First-principles data

According to DFT (PBEsol), La2C2N4O (#15) has an electron band mass of 1.26 m₀.

At the HLE17 level, SnPbS3 (#63) shows an electron band mass of 0.84 m₀.

At the DFT (r2SCAN) level, Cd5OTe4 (#119) shows an electron band mass of 0.08 m₀.

According to MS0, MgPb3S4 (#25) has an electron band mass of 0.21 m₀.

According to GLLB-SC, GaAlP2Te4Se4 (#1) (-0.5% uniaxial strain along [100]) has an electron band mass of 0.64 m₀.

According to rSCAN, Be3N2 (#194) (+3% biaxial strain in the (0001) plane, other dimensions held) has an electron band mass of 0.35 m₀.

At the DFT (PBEsol) level, Mg4KPAs2 (#123) (at 2 GPa) (remark: doubtful) shows an electron band mass of 0.30 m₀.

According to WC, TlK2CsCl4 (#10) has an electron band mass of 0.70 m₀.

According to hybrid DFT (HSE06), Al2CuAsSe2 (#119) has an electron band mass of 0.21 m₀.

According to DFT (PBEsol), Ti3HfO8 (#21) has an electron band mass of 0.66 m₀.

At the r2SCAN+D4 level, C4H4N2O3 (#2) (at 1.5 GPa) shows an electron band mass of 2.03 m₀.

According to DFT (LDA), PtSSe (P63mc) (on the lattice of HfSSe) has an electron band mass of 0.29 m₀.